Simulation summary

amorphous InGaZnO4 of low density (5.24 g/cm³), In atom (with a share of the trapped electrons; neighbours O at 2.27, 2.41 and 2.46 Å; nearest metal Ga at 3.30 Å; 2.51 Å from the defect) at interstitial H (charge -1; as a hydroxyl; nearest metals Zn at 2.5 Å, In at 2.5 Å, In at 2.6 Å, Zn at 2.6 Å and In at 3.6 Å) / HSE06 ΔSCF on r2SCAN geometries (remark: not checked against measurements; a learned potential made the glass; metals trap two of the electrons, and in HSE06 such forms are almost never as stable as charge +1; includes a lasting rearrangement of the glass; without the cell's charged background, about 0.2 eV higher per unit of positive charge) / core-level In 3d binding-energy shift (relative to its element's mean in the defect-free film): -0.26 eV